DFT results

Ag2ZnSiS4 (Pc), +3% uniaxial strain along [010], other dimensions held by DFT (r2SCAN) -> hole effective mass (harmonic mean over directions) 0.941 m_0, energy relative to the unstrained structure 5.010 meV atom⁻¹, uniaxial tensile stress (negative in compression) 2.657 GPa
SeO2 (Pmc21), +2% biaxial strain in the (010) plane, other dimensions held by rev-vdW-DF2 (remark: doubtful: it relaxed to a cell whose proportions differ from the given one's by over 8%) -> hole effective mass (harmonic mean over directions) 2.581 m_0, median optical excitation energy 6.206 eV, energy relative to the unstrained structure 1.906 meV atom⁻¹, avg. in-plane stress (+ = tension) 1.407 GPa
CaAgTeF (P4/nmm, tetragonal), -1% uniaxial strain along [001] by DFT (r2SCAN) (remark: doubtful) -> hole effective mass (harmonic mean over directions) 0.511 m_0
Pb₃CdSnTe₅ (R3m, rhombohedral), +1.6% biaxial strain in the (0001) plane, other dimensions held by DFT (r2SCAN) -> hole effective mass (harmonic mean over directions) 0.214 m_0, energy relative to the unstrained structure 4.891 meV atom⁻¹, avg. in-plane stress (+ = tension) 1.496 GPa
Cs₂HI (P4/mbm, tetragonal), -0.5% biaxial strain in the (001) plane by MS2 -> hole effective mass (harmonic mean over directions) 3.612 m_0, energy relative to the unstrained structure 0.169 meV atom⁻¹, avg. in-plane stress (+ = tension) -0.112 GPa
zinc titanium nitride (I-42d, tetragonal) by DFT (r2SCAN) -> hole effective mass (harmonic mean over directions) 0.966 m_0
KSrAs (P4/nmm, tetragonal) by DFT (PBEsol) -> hole effective mass (harmonic mean over directions) 0.834 m_0, VRH shear modulus G 5.19 GPa, Hill Young's modulus E_H 14.27 GPa, single-crystal elastic constant C11 36.56 GPa, single-crystal elastic constant C12 1.75 GPa
CH₃F (P2₁/c, monoclinic), at 4 GPa by DFT (LDA) (remark: doubtful: the cells may differ in a second way, such as a distortion that only some of them made, so their differences needn't come from the stated change) -> hole effective mass (harmonic mean over directions) 2.125 m_0